Simulation summary

optB88-vdW gives a 2D form of BN (P-6m2) (3 layers thick) an ionization energy of 6.0 eV. WC gives BeGeAs2(11-20) (R3m) (t_film = 7.6 Å) an ionization energy of 5.0 eV. HSE06@PBE gives a 2D form of Bi2Te3 (bismuth telluride) (R-3m) (thickness 1 layer) an ionization energy of 5.6 eV. When Bi2Te3 (R-3m) is measured, the ionisation energy is 5.3 eV (photoemission threshold). PBE+D3(BJ) gives a sheet of GeSSe (P21/m) (1 layer) an ionization energy of 5.7 eV. GGA-PBEsol predicts that wurtzite ZnTe(10-10) (P63mc) (t_film = 7.4 Å) has an ionization energy of 5.2 eV. In the lab, ZnTe (F-43m) shows an ionisation energy of 5.79 eV. vdW-DF gives a sheet of MoSSe (Cm) (1 layer) an ionization energy of 5.8 eV. rev-vdW-DF2 predicts that a 2D form of PbGeO2 (Pc) (2 layers thick) has an ionization energy of 4.7 eV. RPBE gives a (10-10)-oriented surface of Ca2PbF6 (calcium lead fluoride) (P-3m1) (t_film = 3.5 Å) an ionization energy of 7.2 eV. GGA-PBEsol gives the (110) surface of rock-salt CsF (Fm-3m) (10.5 Å film) an ionization energy of 5.2 eV. GGA-PBEsol predicts that the (11-20) surface of YNbN2S (P-6m2) (5.5 Å film) has an ionization energy of 5.4 eV. GGA-PBEsol predicts that anatase TiO2(1 1 0) (t_film = 5.3 Å) has an ionization energy of 7.3 eV. Measurements on TiO2 (anatase, I41/amd) find an ionisation energy of 7.3 eV (valence band maximum relative to vacuum). GGA-PBEsol gives GeSi5(11-20) (P3m1) (H-capped slab of thickness 7.7 Å) an ionization energy of 4.7 eV. HSE06@PBE gives the (100) surface of In2GaP3 (I-4m2) (4.0 Å film) an ionization energy of 5.8 eV. HSE06 hybrid DFT gives the (11-20) surface of ScAlN2 (P3m1) (6.7 Å film) an ionization energy of 5.0 eV. GGA-PBEsol predicts that antifluorite Li2O(1 1 1) (t_film = 5.3 Å) has an ionization energy of 3.9 eV. GGA-PBE gives a (11-20) surface slab of ordered Cd0.5Zn0.5Te (~9 Å slab cut parallel to the {110} planes of the cubic parent structure) an ionization energy of 5.2 eV.